First-principles data

* monoclinic Rh2BiSb in P2_1/c, Sb-121 Moessbauer spectrometry: r2SCAN isomer shift at Sb nuclei (InSb standard) 1.28 mm/s, nuclear quadrupole coupling constant of antimony -3.52 mm/s, zz component of the Sb electric-field-gradient tensor in its principal axis system 8.04 ×10²¹ V/m², η of the EFG at Sb 0.66